Computed values

Pb2ZrTiO6 (Amm2, No. 38) by DFT (PBE) → formation energy per atom -2.4 eV per atom
GeSi3O8 (P321, No. 150), P321-ordered, unlike-pair fraction 12% by PW91 (remark: doubtful: it includes the strain energy of another functional's geometry) → formation energy per atom -2.4 eV per atom
MgZnW2O8 (P2), -2% biaxial strain in the (001) plane by PBE0@PBE → theoretical minimum direct band gap 5.630 eV
rocksalt CrN by DFT (r2SCAN) (remark: not the ground state) → magnetic moment per atom 1.5 μB/atom